| Crystal | Space group | System | Theory | Azimuthally averaged tensile surface stress [N/m] |
|---|---|---|---|---|
| sodium disilicate | #14 | (001) face, Na-terminated, with NaO beneath | r2SCAN | 0.1 |
| LaPd4Sb | Cmmm | (010) surface, ending in half a plane of LaSb over Pd | r2SCAN | 1.4 |
| baddeleyite titanium dioxide | - | (001) face, O-terminated, with O and Ti beneath | r2SCAN | 1.8 |
| Ca3Bi2O7 | Cmc21 | (110) surface, ending in O over Ca (out of CaO) and O | r2SCAN | 1.1 |
| W2B | I4/mcm | (101) surface, ending in W over B | r2SCAN | 4.3 |
| Dy₃Cu₄Sn₄ | #71 | (011) face, DyCu-terminated, with Sn beneath | r2SCAN | -0.3 |
| VF5 | Pnma | (101) surface, ending in 3 F over V (out of VF), 2 F, 2 F, F (out of VF), VF2 and F | r²SCAN+rVV10 | 0.0 |
| ZnSO₄·H₂O | #15 | (010) face, terminated by half a layer of Zn, with 2 O beneath | r2SCAN | -0.9 |
| LuGa₂ | #74 | (103) face, Lu-terminated, with 2 Ga beneath | r2SCAN | 1.1 |
| gallium | #64 | (001) face, Ga-terminated, with Ga beneath | r2SCAN | 0.5 |
| ZrAg₂ | #139 | (110) face, ZrAg₂-terminated, with ZrAg₂ beneath | r2SCAN | 1.8 |
| Nb3As | P42/n | (110) surface, ending in Nb over Nb and Nb | r2SCAN | 0.5 |
| K3NpO4(OH)2·2H2O | P21/c | (100) surface, ending in H over O and K | r2SCAN | 0.1 |
| RhPdP | #62 | (101) face, Pd-terminated, with P beneath | r2SCAN | 0.8 |
| La5Ni2Al3 | Cmcm | (100) surface, ending in La over Al | r2SCAN | 0.6 |
| SrAuIn | #62 | (101) face, SrAu-terminated, with Sr beneath | r2SCAN | 0.3 |
| Cu₂MgSnTe₄ | #121 | (001) face, terminated by half a layer of Cu, with 2 Te beneath | r²SCAN+rVV10 | 0.1 |
| CaAl2Si2-type BaMg₂As₂ | - | (10-11) face, Mg-terminated, with As beneath | r²SCAN+rVV10 | 0.4 |
| HfCr₂ | #227 | (110) face, terminated by half a layer of Cr, with HfCr beneath | r2SCAN | -0.1 |
| Ta₆MoPt | #139 | (101) face, terminated by half a layer of Pt, with Ta beneath | r2SCAN | 3.3 |
| Ca2Rh5B4 | Fmmm | (001) surface, ending in half a plane of Rh over Ca | r2SCAN | 0.7 |
| BaAu2Se2 | I41/amd | (103) surface, ending in half a plane of Au over Se | r²SCAN+rVV10 | 0.7 |
| MnCoAl12 | Amm2 | (010) surface, ending in 4 Al over MnCoAl4 | r2SCAN | 1.4 |
| NiNb4S8 | P63/mmc | (10-10) surface, ending in 2 Nb over 4 S | r2SCAN | 0.8 |